Calculations on Sn substituting for In in ScInGa2O6 in R3 (1 in 4) with RPBE (remark: doubtful: it includes the strain energy of another functional's geometry) yield a substitution energy E_sub of 1.2 eV.

With DFT-LDA, we obtain for Sn substituting for Ge in GeSi7 in #215 (1-in-4 replacement) a substitution energy E_sub of 0.5 eV.